Compound; Symmetry; Method; Mean atomic volume [Å³ per atom]
monoclinic YScIn₂N₄; P2/m; r2SCAN meta-GGA; 12.9
trigonal TlMgRhI₆; P312; revPBE0; 41.4